LuAP (space group R32), in the GaAlO$_3$ lattice | DD-PBE0 | calculated smallest direct gap 8.133 eV
Zr$_2$TiSe$_3$S$_3$ (space group P1), in the HfZr$_2$Se$_3$S$_3$ lattice | optB88-vdW | calculated smallest direct gap 0.715 eV
ZnPb$_3$S$_2$Se$_2$ (space group R3m), in the Pb$_3$CdS$_2$Se$_2$ lattice | DFT-HSE06 | calculated smallest direct gap 1.201 eV
Zr$_3$S$_3$Se$_2$Te (space group Cm), under biaxial strain of +0.75% in the (001) plane | HSE06+D3(BJ) | calculated smallest direct gap 0.856 eV
HfAgScS$_4$ (space group Imma) | r2SCAN+rVV10 | calculated smallest direct gap 0.912 eV
Al$_5$In$_2$Sb$_7$ (space group R3m) | DFT-r2SCAN | calculated smallest direct gap 1.173 eV
Ge6SiO8 (space group F-43m) | DFT-HSE06 | calculated smallest direct gap 3.642 eV
ordered Cd$_{0.5}$Zn$_{0.5}$Te (space group I-42d) | DD-r2SCANH | calculated smallest direct gap 1.951 eV
LuKO$_2$ (space group P6$_3$/mmc), strained +6.75% in shear between [1-100] and [11-20] | DFT-HSE06 | calculated smallest direct gap 5.207 eV | energy relative to the unstrained cell 17.27 meV/atom | shear stress 5.314 GPa
sodium tin bromide (space group Cmc2$_1$) | DFT-r2SCAN | calculated smallest direct gap 2.763 eV
CSe (space group Pnma) | HSE06+D3 | calculated smallest direct gap 4.315 eV
Hg$_2$Zn$_5$S$_6$Se (space group Imm2) | DFT-HSE06 | calculated smallest direct gap 1.424 eV
ZnMg$_6$O$_7$ (space group I4/mmm), under biaxial strain of +1.6% in the (110) plane | vdW-DF-cx | calculated smallest direct gap 3.648 eV
wurtzite gallium(III) nitride (space group P6$_3$mc), uniaxially strained by +2.4% along [11-20] | DFT-r2SCAN | calculated smallest direct gap 2.167 eV; vs experiment: unstrained GaN (P63mc): band gap 3.39 eV (bulk)
LiYS$_2$ (space group P2/m) | WC | calculated smallest direct gap 2.224 eV
ordered Cd$_{0.6}$Hg$_{0.4}$S$_{0.8}$Te$_{0.2}$ (space group Imm2) | N12 (remark: doubtful: the gap is so narrow that the bands may be crossed or inverted) | calculated smallest direct gap 0.075 eV